Simulation summary

compound  space group  case  theory  remark  result  experiment
cubic In₄SiS₈  F4̄3m, no. 216  -  DFT (r2SCAN)  -  total magnetic moment per atom 0.00 μB per atom  -
Pb8Tb18I18Cl  P-3m1  -  r2SCAN+rVV10  4f moments left out  total magnetic moment per atom 0.00 μB per atom  -
orthorhombic Sc₂GaAlTe₆  Pmn2₁, no. 31  -  DFT (r2SCAN)  -  shear modulus 15 GPa; E-modulus 37 GPa  -
monoclinic In₁₂Ga₁₁Si₂P₂₃  Cm, no. 8  -  r2SCANh  -  total magnetic moment per atom 0.00 μB per atom  -
monoclinic Be₃₁InPTe₃₁  Cm, no. 8  -  DFT (r2SCAN)  -  mass per unit volume 4.98 g/cm^3; cohesion energy 3.48 eV atom⁻¹  -
Re2Au5Al2Si2  I4/mmm  -  DFT (r2SCAN)  -  cell volume per atom 15.3 Å³/atom  -
orthorhombic Nd₂CuGa₃(110) surface  Imm2, no. 44  -  DFT-PBEsol  -  work function Φ 3.63 eV  -
hexagonal Sm₃NiAlO₇  P6₃, no. 173  -  DFT (r2SCAN)  4f moments left out; the magnetic order is undecided  total magnetic moment per atom 0.17 μB per atom  -
La6InHf10Se6S20  C2/m  -  DFT (r2SCAN)  -  mass per unit volume 6.04 g/cm^3; energy relative to competing phases 9 meV per atom; cohesion energy 5.77 eV atom⁻¹; D(EF) 0.28 per eV per atom  -
tetragonal magnesium orthostannate  P4₁22, no. 91  -  hybrid DFT (HSE06)  -  calculated Eg (direct) 4.91 eV; calculated SOC-corrected band gap 4.81 eV; mass per unit volume 4.77 g/cm^3; energy relative to competing phases -20 meV per atom  Mg2SnO4 (spinel, Fd-3m): density = 4.864 g/cm³ (X-ray density)
tetragonal Ca₂HfO₄(210) surface  P4₁22, no. 91  -  DFT (r2SCAN)  perhaps lowered by a distortion  specific surface energy 1.18 J/m2  -
tetragonal Pt₇Ge(321) surface  I4mm, no. 107  -  DFT (r2SCAN)  -  specific surface energy 1.68 J/m2  -
monoclinic Ca₅N₃  C2/m, no. 12  -  r2SCAN+rVV10  -  shear modulus 31 GPa; E-modulus 78 GPa  -
β-plumbous oxide  Pbcm, no. 57  temperature: 300, carriers: electrons, doping: 19  phonons at Γ and the response to a field (r2SCAN+rVV10)  -  static relative permittivity supplied to AMSET 74.8; effective polar phonon energy 51 meV  -
tetragonal Ni₂IrPt(001) surface  P4/mmm, no. 123  -  DFT (r2SCAN)  -  specific surface energy 2.28 J/m2  -
orthorhombic NdCu₃Ni₄O₁₂  Immm, no. 71  -  DFT (r2SCAN)  4f moments left out  largest site-resolved magnetic moment 0.71 Bohr magnetons; magnetisation μ0M 0.12 T; Fermi-level spin polarization magnitude 100 %; energy of the lowest non-ferromagnetic order relative to the ferromagnetic state -15 meV per magnetic atom  -
BeSiN2  P-4m2  -  derived from r2SCAN, and from the RPA on the lowest face (on RPBE's orbitals, with r2SCAN's relaxation)  -  Griffith fracture toughness KIc from the RPA surface energy 1.61 MPa √m  -
Cs3Ga6Ge7As4  F-43m  (311) surface  r2SCAN+rVV10  -  specific surface energy 0.61 J/m2  -
D019 Fe₃Sn  -  -  DFT (r2SCAN)  -  ΔHf 0.06 eV atom⁻¹  -
orthorhombic MgCd₂Se₃  Imm2, no. 44  -  r2SCAN+rVV10  -  ΔHf -0.97 eV atom⁻¹  -
orthorhombic Pb₅Ga₆O₁₄  Cmc2₁, no. 36  -  hybrid DFT (HSE06)  -  calculated electronic band gap 2.98 eV  -
triclinic Sr₇Mg₅Si₈O₂₈  P1, no. 1  -  MS2  -  calculated electronic band gap 4.65 eV  -
tetragonal aluminium antimonide  P4₂/mnm, no. 136  -  hybrid DFT (HSE06)  -  calculated electronic band gap 1.34 eV  AlSb (sphalerite, F-43m): band gap = 1.58 eV (300 K, indirect)
vanadium(IV) oxide(M1)  -  -  DFT (r2SCAN)  -  ΔHf -2.62 eV atom⁻¹  formation enthalpy = -342 kcal/mol for V2O4 (298 K)